{"formula": "wurtzite GaN", "sg": "P63mc", "case": "vacancy of N, charge 0, spin 1/2, about Cs symmetry, nucleus: Ga with 4 N at 1.94 to 1.96 Å, 6.05 Å from the atom with the most spin, mean of 2 alike", "xc": "r2SCAN on HSE06 geometries", "C_Q(⁶⁹Ga) [MHz]": 3.16, "site spin magnetisation (Voronoi-cell integration) [electrons]": 0.005}
{"formula": "β-gallium sesquioxide", "sg": "C2/m, No. 12", "case": "substitutional chromium impurity at the gallium site, charge +1, spin 1, on the Ga site with 6 O at a mean 2.00 Å, about Cs symmetry, nucleus: Ga with 6 O at 1.93 to 2.10 Å, 3.06 Å from the atom with the most spin, mean of 2 alike", "xc": "HSE06 hybrid DFT", "C_Q(⁶⁹Ga) [MHz]": 16.4, "asymmetry parameter η": 0.47, "site spin magnetisation (Voronoi-cell integration) [electrons]": 0.005, "PAW-sphere s spin population of the atom [electrons]": 0.004, "local p-channel spin population (PAW-sphere projection) [electrons]": 0.003}